Q: What does optB86b-vdW give for cubic cadmium selenide (CdSe) in Fm$\bar{3}$m, cubic (+2% biaxial strain in the (001) plane)?
A: The electronic DOS in a window of about ±0.2 eV centered on the Fermi energy is 0.321 states/eV per atom, the average v$_F$ is 3.881 10⁵ m/s, the strain energy is 6.290 meV per atom and the average in-plane stress (σ$_{xx}$ + σ$_{yy}$)/2 (tensile > 0) is 2.311 GPa.

Q: What does MVS give for tetragonal CoPt$_2$Sn in P4/mmm, tetragonal (remark: not the ground state)?
A: The electronic DOS in a window of about ±0.2 eV centered on the Fermi energy is 0.989 states/eV per atom, the average v$_F$ is 2.275 10⁵ m/s, the spin polarisation in the vicinity of the Fermi level is -70.43 % and the maximum site-projected spin moment is 1.873 μ_B.

Q: What does r²SCAN+rVV10+SOC give for rhombohedral Ba$_2$AgCu in R3m, rhombohedral?
A: The electronic DOS in a window of about ±0.2 eV centered on the Fermi energy is 0.685 states/eV per atom and the average v$_F$ is 3.624 10⁵ m/s.

Q: What does r²SCAN+rVV10 give for monoclinic Au$_3$Ag$_2$ in C2/m, monoclinic (at 8 GPa)?
A: The electronic DOS in a window of about ±0.2 eV centered on the Fermi energy is 0.241 states/eV per atom.

Q: What does DFT (LDA) give for Ti6O in P-31m (+2% biaxial strain in the (11-20) plane)?
A: The electronic DOS in a window of about ±0.2 eV centered on the Fermi energy is 0.888 states/eV per atom.

Q: What does DFT (LDA) give for orthorhombic ScV$_2$N$_3$ in Immm, orthorhombic (on the lattice of ScTi2N3)?
A: The electronic DOS in a window of about ±0.2 eV centered on the Fermi energy is 0.700 states/eV per atom.

Task: estimate the SOGGA result for orthorhombic Zr$_2$NbN$_3$ in Immm, orthorhombic.
Answer: electronic DOS in a window of about ±0.2 eV centered on the Fermi energy 0.344 states/eV per atom

Task: estimate the MS-B86bl result for rhombohedral BaLa$_2$Ir in R3m, rhombohedral.
Answer: electronic DOS in a window of about ±0.2 eV centered on the Fermi energy 0.938 states/eV per atom and average v$_F$ 2.910 10⁵ m/s